Calculated properties

OFR2 predicts that C_N (site 3 of 6) in NbTi₂Zr₃N₆ (#156) (16.7% C) has a density of states within about 0.4 eV of the Fermi level of 0.361 states/eV per atom.